Calculations on an isolated neutral B–Lu atom pair (state: lowest found, energy reference: free atoms) with scalar-relativistic r2SCAN (remark: not checked against measurements) yield an interaction energy at a separation of 1 Å of 38.33 eV, an interaction energy at a separation of 1.1 Å of 23.08 eV, an interaction energy at a separation of 1.2 Å of 14.07 eV, an interaction energy at a separation of 1.3 Å of 8.602 eV, an interaction energy at a separation of 1.4 Å of 5.150 eV and an interaction energy at a separation of 1.5 Å of 2.901 eV. Calculations on an O vacancy in amorphous Ga-Zn oxide (Ga:Zn = 2:1) (168-atom sample no. 5, Fermi level at the conduction band minimum, against ½O2) with DD-PBE0 (remark: a learned potential made the glass; not checked against measurements; corrected for the glass's own relaxation) yield a ΔEf of the most stable configuration among the sites, q = 0 of 3.04 eV. Calculations on monoclinic HfO2, space group P21/c, doped with aluminum (6.25% of cation sites) and containing 1.56% compensating oxygen vacancies (in-plane cell vectors of the polar phase's (111) plane scaled by -1% biaxial strain, own orientation of lowest energy, one special quasi-random Hf30Al2O63 cell) with HSE06 on r2SCAN+rVV10 geometries (remark: not checked against measurements; the monoclinic phase is strongly distorted) yield an energy of the highest filled state with respect to the polar Pca2_1 film's, with the anions as the alignment reference of -0.14 eV and a conduction band minimum relative to that of the polar Pca21 film (aligned at the anions) of 0.37 eV. Calculations on the [FeCl2(H2O)4]⁺ cation in water (octahedral coordination, spin sextet) with B3LYP-D4/C-PCM with no outer waters yield a bond length d(Fe-Cl) of 2.260 angstrom, a distance from Fe to the nearest coordinated water oxygen of 2.112 angstrom and a greatest iron–oxygen bond length to an aqua ligand of 2.171 angstrom. With rev-vdW-DF2, we obtain for a substitutional aluminum impurity on a host site 0.7 Å below the stepped (211) face of rhodium a h_Al above the clean-surface top atomic plane of -0.68 angstrom, an off-site displacement of Al of 0.06 angstrom, a nearest-neighbor Al–Rh distance of 2.59 angstrom, a Bader effective charge of Al of 1.73 e and a maximal displacement magnitude among host atoms of 0.08 angstrom. Calculations on tetragonal (P42/nmc) Hf0.5Zr0.5O2 with N on 3.12% of the anion sites and compensating vacancies on 1.56% of the O sites (clamped to the polar phase's (001) plane at 0% biaxial strain, in its own lowest orientation, one quasi-random Hf16Zr16O61N2 cell) with r2SCAN+rVV10 (remark: the tetragonal cell is distorted, and is tetragonal only on average) yield a cell volume divided by the number of cation sites of 33.60 Å^3 and an in-plane film stress, averaged over the two in-plane directions (tensile > 0) of 1.2 GPa. With scalar-relativistic LDA, we obtain for an isolated neutral Ge–Rh atom pair (state: lowest found, energy reference: free atoms) (remark: not checked against measurements) an interaction energy at a separation of 0.3 Å of 8974.8 eV, an interaction energy at a separation of 0.35 Å of 5992.0 eV, an interaction energy at a separation of 0.4 Å of 4167.9 eV, an interaction energy at a separation of 0.45 Å of 3012.4 eV, an interaction energy at a separation of 0.5 Å of 2161.5 eV and an interaction energy at a separation of 0.6 Å of 1135.7 eV. Calculations on an Y-site vacancy in C-type Y2O3 (+2 charge state, spin-3/2, at the Y site with 6 O neighbors at an average distance of 2.28 Å, near-C2 symmetry) with r2SCAN on HSE06 geometries (remark: the state is in doubt; the ground state is unsure) yield a net spin magnetization summed over all O sites of 3.05 electrons and a net spin magnetization summed over all Y sites of -0.05 electrons. With r2SCAN+rVV10, we obtain for the reaction O-SiMe2(NMe2)* + N2H4 → O-SiMe2(NHNH2)* + HNMe2 (co-reactant's ligand exchange; following O-H* + SiMe2(NMe2)2 → O-SiMe2(NMe2)* + HNMe2; the grafted Si is bonded to one O of the surface) on hydroxylated α-cristobalite SiO2(101) with 4.9 single silanols per nm² (periodic surface cell, 1.63 nm²) a zero-point correction to Ea from the adsorbed state of -0.08 eV, a ZPE correction to the apparent activation barrier, measured from the separated reactants of -0.04 eV, a change in zero-point energy on adsorption, before reaction of 0.04 eV and a ZPE contribution to the overall reaction energy, with reactants and products both at infinite separation of 0.02 eV. Calculations on Pt3Bi2Se2 (I213) (r2SCAN structure) with HSE06 + Boltzmann transport with a constant mean free path (remark: not checked against measurements) yield a Δρ⊥/ρ0 (orbital, averaged over three axes, Bλ = 100 T·nm) of 1.2 %, a Δρ⊥/ρ0 (orbital, averaged over three axes, Bλ = 1000 T·nm) of 56 %, a three-axis-averaged longitudinal orbital magnetoresistance at Bλ = 100 T·nm of 0.68 % and a three-axis-averaged longitudinal orbital magnetoresistance at Bλ = 1000 T·nm of 21 %. With DFT (r2SCAN), we obtain for Cr migration by the interstitial mechanism in zinc-blende SiGe (F-43m) (an ordered alloy, path: the lowest for long-range travel, charge +1) (remark: a rival form or path lies close; not checked against measurements) a minimum eigenvalue of ΔPij = Pij(saddle) − ⟨Pij(ground state)⟩, averaged over orientations, P being the elastic dipole tensor (positive for expansion) of 0.5 eV, an intermediate principal value of the saddle-point elastic dipole tensor relative to the orientation-averaged ground state (positive = expansive) of 4.1 eV and a highest principal value of the activation elastic dipole tensor (saddle point minus orientation-averaged ground state, positive for expansion) of 4.1 eV. With DFT (r2SCAN), we obtain for a Zn atom (neighbours O at 1.97, 1.98 and 1.99 Å; nearest metal Ga at 2.89 Å; 1.79 Å from the defect) at an O vacancy holding one H (charge 0; as H on metal; the missing O was bonded to 1 Ga and 2 Zn; nearest metals Ga at 1.7 Å, Zn at 1.8 Å, Zn at 1.8 Å, In at 3.1 Å and Zn at 3.5 Å) in low-density a-InGaZnO4 model with ρ = 5.24 g·cm⁻³ (remark: not checked against measurements; a learned potential made the glass; it may ionize in a larger cell; the isotropic part lacks core polarization; this form is never the stable one in HSE06) a ⁶⁷Zn isotropic hyperfine parameter A_iso of 288 MHz, a principal value of A(⁶⁷Zn) with the smallest magnitude of 279 MHz, a ⁶⁷Zn hyperfine principal value (intermediate in magnitude) of 281 MHz and a principal ⁶⁷Zn hyperfine coupling constant of largest magnitude of 304 MHz.